According to r²SCAN, Ca5AgAu4 (P4/mmm) has a shear modulus of 20.2 GPa, a Young's modulus of 53.6 GPa, a Poisson ratio of 0.33, a density of 7.66 g/cm³, a hydrostatic bulk modulus of 51.8 GPa and a universal anisotropy index of 0.06. According to r²SCAN, GeSi (C2/m) has a shear modulus of 54.6 GPa, a Young's modulus of 133 GPa, a Poisson ratio of 0.22, a density of 3.81 g/cm³, a hydrostatic bulk modulus of 78.8 GPa and a universal anisotropy index of 0.20. At the r²SCAN level, CoRhIr2 (I-4m2) shows a shear modulus of 167 GPa, a Young's modulus of 422 GPa, a Poisson ratio of 0.26, a density of 16.9 g/cm³, a hydrostatic bulk modulus of 297 GPa and a universal anisotropy index of 0.42. At the r²SCAN level, LaSbO (I4/mmm) shows a shear modulus of 34.6 GPa, a Young's modulus of 90.6 GPa, a Poisson ratio of 0.31, a density of 6.34 g/cm³, a hydrostatic bulk modulus of 77.9 GPa and a universal anisotropy index of 1.7. According to r²SCAN, Cu2CdSiTeS3 (Cm) has a shear modulus of 27.9 GPa, a Young's modulus of 74.1 GPa, a Poisson ratio of 0.33, a density of 4.83 g/cm³, a hydrostatic bulk modulus of 71.3 GPa and a universal anisotropy index of 0.90. At the r²SCAN level, Ba2Sr2Y2Cu6O13 (Fmm2) shows a shear modulus of 51.8 GPa, a Young's modulus of 135 GPa, a Poisson ratio of 0.30, a density of 5.93 g/cm³, a hydrostatic bulk modulus of 108 GPa and a universal anisotropy index of 1.2. At the r²SCAN level, Ca3NiIn3Sn2 (P-62m) shows a shear modulus of 36.2 GPa, a Young's modulus of 88.7 GPa, a Poisson ratio of 0.22, a density of 5.68 g/cm³, a hydrostatic bulk modulus of 53.5 GPa and a universal anisotropy index of 0.21. According to r²SCAN, PdAu (Pm-3m) has a shear modulus of 33.3 GPa, a Young's modulus of 93.6 GPa, a Poisson ratio of 0.41, a density of 15.5 g/cm³, a hydrostatic bulk modulus of 166 GPa and a universal anisotropy index of 16. At the r²SCAN level, Y4IrPd3 (P4/mmm) shows a shear modulus of 35.1 GPa, a Young's modulus of 94.8 GPa, a Poisson ratio of 0.35, a density of 8.56 g/cm³, a hydrostatic bulk modulus of 105 GPa and a universal anisotropy index of 0.07. According to r²SCAN+rVV10, Ag3VTe4 (P-43m) has a shear modulus of 8.2 GPa, a Young's modulus of 21.9 GPa, a Poisson ratio of 0.33, a density of 5.83 g/cm³, a hydrostatic bulk modulus of 21.9 GPa and a universal anisotropy index of 0.56. According to r²SCAN, Ti2Mn12P7 (P-6) has a shear modulus of 88.5 GPa, a Young's modulus of 214 GPa, a Poisson ratio of 0.21, a density of 6.14 g/cm³, a hydrostatic bulk modulus of 122 GPa and a universal anisotropy index of 0.21. At the r²SCAN level, Zr2CoPt9 (P4/mmm) shows a shear modulus of 95.9 GPa, a Young's modulus of 254 GPa, a Poisson ratio of 0.32, a density of 17.6 g/cm³, a hydrostatic bulk modulus of 239 GPa and a universal anisotropy index of 0.40. According to r²SCAN, Zr5BBi3 (P6_3/mcm) has a shear modulus of 63.6 GPa, a Young's modulus of 160 GPa, a Poisson ratio of 0.25, a density of 9.48 g/cm³, a hydrostatic bulk modulus of 108 GPa and a universal anisotropy index of 0.02. According to r²SCAN, Ba3Au2Ge4 (C2/m) has a shear modulus of 29.8 GPa, a Young's modulus of 75.1 GPa, a Poisson ratio of 0.26, a density of 7.16 g/cm³, a hydrostatic bulk modulus of 51.3 GPa and a universal anisotropy index of 0.13. At the r²SCAN level, La2(SO4)3 (C2/c) shows a shear modulus of 26.8 GPa, a Young's modulus of 68.8 GPa, a Poisson ratio of 0.29, a density of 3.74 g/cm³, a hydrostatic bulk modulus of 51.6 GPa and a universal anisotropy index of 1.1. Experimentally, La2(SO4)3 (C2/c) has a density of 3.6 g/cm³ (288 K). According to r²SCAN+rVV10, C28H26Cu2N6S4 (P-1) has a shear modulus of 6.2 GPa, a Young's modulus of 16.5 GPa, a Poisson ratio of 0.33, a density of 1.70 g/cm³, a hydrostatic bulk modulus of 14.2 GPa and a universal anisotropy index of 3.8.